Calculated properties

compound & space group & case & method & remark & result \\
\hline
InAlS3 & R3c & Pb_In, 1 in 6 & LAK & doubtful & net magnetic moment of the simulation cell (spin only) 0.117 Bohr magnetons; largest local magnetic moment (spin contribution) 0.019 Bohr magnetons \\
CdBr2 & - & neutral V_Cd in a sheet, 36-atom cell & GGA-PBE & - & net magnetic moment of the simulation cell (spin only) 2 Bohr magnetons; largest local magnetic moment (spin contribution) 0.139 Bohr magnetons \\
HfSnSe4 & P-3m1 & I_Se (next to 3 Hf), 1 in 16 & DFT-LDA & doubtful & net magnetic moment of the simulation cell (spin only) 0.000 Bohr magnetons; largest local magnetic moment (spin contribution) 0.000 Bohr magnetons \\
ZnInAlO4 & R3m & neutral V_Al, 49-atom cell & GGA-PBEsol & - & net magnetic moment of the simulation cell (spin only) 3 Bohr magnetons; largest local magnetic moment (spin contribution) 0.419 Bohr magnetons \\
beta-Si3N4 & - & neutral N_Si, 28-atom cell & DFT-LDA & doubtful & net magnetic moment of the simulation cell (spin only) 0.185 Bohr magnetons; largest local magnetic moment (spin contribution) 0.058 Bohr magnetons \\
AlGaZnO4 & Imma & Sb_Zn, 1 in 4 & r2SCAN+rVV10 & - & net magnetic moment of the simulation cell (spin only) 1 Bohr magnetons; largest local magnetic moment (spin contribution) 0.098 Bohr magnetons \\
Li2SiO3 & Cmc2_1 & neutral V_Si, 36-atom cell & PBEsol+D3(BJ) & - & net magnetic moment of the simulation cell (spin only) 2 Bohr magnetons; largest local magnetic moment (spin contribution) 0.856 Bohr magnetons \\
Sn4GeSi3 & Pmm2 & As substituting for Si (site 1 of 3), 16.7% As & GGA-PBEsol & doubtful & net magnetic moment of the simulation cell (spin only) 0.000 Bohr magnetons; largest local magnetic moment (spin contribution) 0.000 Bohr magnetons \\
ScGe2SbTe5 & P3m1 & neutral V_Sb, 36-atom cell & rVV10 & doubtful & net magnetic moment of the simulation cell (spin only) 0.487 Bohr magnetons; largest local magnetic moment (spin contribution) 0.038 Bohr magnetons \\
Sr2RuHfO6 & I4/m & F_O (4-fold site), 8.33% F & GGA-PBE & - & net magnetic moment of the simulation cell (spin only) 3 Bohr magnetons; largest local magnetic moment (spin contribution) 1.133 Bohr magnetons \\
HfTiO4 & I-4m2 & V substituting for Ti, 1 in 5 & PBE+U & - & net magnetic moment of the simulation cell (spin only) 1 Bohr magnetons; largest local magnetic moment (spin contribution) 1.065 Bohr magnetons \\
In2GaAl3N6 & Cm & C substituting for N (next to 3 Al and 1 In), 1 in 18 & GGA-PBEsol & - & net magnetic moment of the simulation cell (spin only) 1 Bohr magnetons; largest local magnetic moment (spin contribution) 0.297 Bohr magnetons \\
Sn3Si3Ge10 & Imm2 & Mn_Sn (next to 2 Ge and 2 Si), 1 in 6 & r2SCAN+rVV10 & doubtful: the moment doesn't fit the electron count, so bands are partly filled on this k-mesh & net magnetic moment of the simulation cell (spin only) 3.596 Bohr magnetons; largest local magnetic moment (spin contribution) 3.707 Bohr magnetons \\
GeSi5N8 & Pm & C_N (site 5 of 8), 12.5% C & r²SCAN & - & net magnetic moment of the simulation cell (spin only) 1 Bohr magnetons; largest local magnetic moment (spin contribution) 0.381 Bohr magnetons \\
SiGe & P-3m1 & neutral Ge vacancy (next to 1 Ge and 3 Si), under -1.2% of biaxial strain in the (0001) plane, 32-atom cell & PBEsol0 & doubtful & net magnetic moment of the simulation cell (spin only) 0.000 Bohr magnetons \\
BaSrTi2O6 & P4mm & N substituting for O (site 4 of 4), 8.33% N & GGA-PBEsol & - & net magnetic moment of the simulation cell (spin only) 1 Bohr magnetons; largest local magnetic moment (spin contribution) 0.406 Bohr magnetons \\
LiSr3SbO6 & R-3c & Mn_Li, 1 in 4 & r²SCAN & doubtful: the moment doesn't fit the electron count, so bands are partly filled on this k-mesh & net magnetic moment of the simulation cell (spin only) 4.519 Bohr magnetons; largest local magnetic moment (spin contribution) 4.077 Bohr magnetons \\
Hf3ZrSe8 & P-3m1 & I_Se (site 3 of 4), 1 in 24 & PBE+D3(BJ) & doubtful & net magnetic moment of the simulation cell (spin only) 0.354 Bohr magnetons; largest local magnetic moment (spin contribution) 0.064 Bohr magnetons \\
tetragonal BaTiO3 & - & neutral V_O (next to 2 Ti), 30-atom cell & rSCAN & doubtful & net magnetic moment of the simulation cell (spin only) 1.966 Bohr magnetons \\
TiSn2S5Se & P3m1 & As_S (site 2 of 5), 1 in 20 & GGA-PBEsol & doubtful: the moment doesn't fit the electron count, so bands are partly filled on this k-mesh & net magnetic moment of the simulation cell (spin only) 0.746 Bohr magnetons; largest local magnetic moment (spin contribution) 0.160 Bohr magnetons \\
Ag2ZnO4 & I4_1/amd & neutral Cu_i, 28-atom cell & PBEsol+U & - & net magnetic moment of the simulation cell (spin only) 1 Bohr magnetons; largest local magnetic moment (spin contribution) 0.569 Bohr magnetons \\
InAlP2 & P3m1 & Si_Al, 1 in 9 & DFT-LDA & doubtful & net magnetic moment of the simulation cell (spin only) 0.002 Bohr magnetons; largest local magnetic moment (spin contribution) 0.000 Bohr magnetons \\
SiO2 & P1 & Ga substituting for Si (site 1 of 4), 1 in 8 & r²SCAN & - & net magnetic moment of the simulation cell (spin only) 1 Bohr magnetons; largest local magnetic moment (spin contribution) 0.230 Bohr magnetons \\
InGaS2 & - & Ge_Ga in a sheet, 11.1% Ge & r²SCAN & doubtful & net magnetic moment of the simulation cell (spin only) 0.500 Bohr magnetons; largest local magnetic moment (spin contribution) 0.079 Bohr magnetons \\